Within RPBE//rev-vdW-DF2, HCHO(a) → HCO(a) + H(a) on Ru(0001) precovered with 0.6 p-cymene/nm² (1.59 nm² cell, cymene: p-cymene) is found to have a barrier height from the adsorbed reactant to the transition state of 0.14 eV. the dissociation of Rh(cyclo[CCHCHCHCH])(COD)* into Rh(COD)* and cyclo[CCHCHCHCH]* on the Rh(100) surface (cod: 1,5-cyclooctadiene) was studied in rev-vdW-DF2 (remark: this method missed its lab check; an adsorbate's ring lies on the surface, and has nearly left its metal), where its barrier height from the adsorbed reactant to the transition state equals 0.63 eV. Within r2SCAN+rVV10//rev-vdW-DF2, the reaction CH3C(CH3)NCH* → CH3C(CH2)NCH* + H* on Ni/Si-terminated NiSi(010) (axes b < a < c) (remark: the same calculation in rev-vdW-DF2 missed its lab check) is found to have a barrier height from the adsorbed reactant to the transition state of 0.91 eV. Within r2SCAN+rVV10//rev-vdW-DF2, the dissociation of adsorbed H$_{2}$O into adsorbed OH and H on CH$_{2}$CHCH$_{2}$-precovered Ir(111) (2.9 CH$_{2}$CHCH$_{2}$ per nm²) (lateral cell area: 1.03 nm²) (remark: the same calculation in rev-vdW-DF2 missed its lab check on clean surfaces' barriers) is found to have a barrier height from the adsorbed reactant to the transition state of 0.57 eV and an E$_{a}$ of the reverse step, with the products adsorbed apart as the reference of 0.80 eV. Within rev-vdW-DF2, the reaction HCOOH* → HCO* + OH* on Mo(321) precovered with 1.2 PhEt per nm² (1.67 nm² cell, PhEt: ethylbenzene) (remark: this method missed its lab check on clean surfaces' barriers) is found to have a barrier height from the adsorbed reactant to the transition state of 0.25 eV and an E$_{a}$ of the reverse step, with the products adsorbed apart as the reference of 1.97 eV.